formula & case & method & remark & b(⁹¹Zr) (axial hf coupling, A∥ = a + 2b) [MHz] \\
\hline
m-zirconium oxide & zirconium self-interstitial ($\mathrm{Zr_{i}}$), charge -1, spin 1/2, about C1 symmetry, nucleus: Zr with 7 O at 2.14 to 2.31 Å and 1 Zr at 2.67 Å, with the most spin & PBEsol on HSE06 geometries & hardly checked against measurements for such a metal; the orbital term is left out, and may be large; the isotropic part lacks core polarization & -11.8 \\